DFT results

intermetallic Sc2Ir5Sn [Pbam] / r2SCAN / number of electrons in occupied 3d states per Sc atom: 1.9 / occupied Sc 3d band center relative to the Fermi level: -2.71 eV / number of electrons in occupied 5d states per Ir atom: 8.0 / occupied Ir 5d band center relative to the Fermi level: -2.75 eV / number of electrons in occupied 5s states per Sn atom: 1.3 / occupied Sn 5s band center relative to the Fermi level: -8.64 eV
platinum(II) nitrate (Pt(NO3)2) [P2_1/c] / r2SCAN+rVV10 / number of electrons in occupied 5d states per Pt atom: 8.2 / occupied Pt 5d band centre relative to the VBM: -1.55 eV / number of electrons in occupied 2p states per N atom: 1.8 / occupied N 2p band centre relative to the VBM: -9.18 eV / number of electrons in occupied 2p states per O atom: 4.2 / occupied O 2p band centre relative to the VBM: -4.78 eV
YPd2Ga2 [I4/mmm] / r2SCAN / number of electrons in occupied 4d states per Y atom: 1.9 / occupied Y 4d band center relative to the Fermi level: -2.41 eV / number of electrons in occupied 4d states per Pd atom: 9.2 / occupied Pd 4d band center relative to the Fermi level: -3.52 eV / number of electrons in occupied 4s states per Ga atom: 1.1 / occupied Ga 4s band center relative to the Fermi level: -7.08 eV
Cu2MnTiS4 [I-42m] / r2SCAN / number of electrons in occupied 3d states per Cu atom: 9.7 / occupied Cu 3d band centre relative to the VBM: -1.77 eV / number of electrons in occupied 3d states per Mn atom: 5.3 / occupied Mn 3d band centre relative to the VBM: -2.96 eV / number of electrons in occupied 3d states per Ti atom: 2.6 / occupied Ti 3d band centre relative to the VBM: -2.68 eV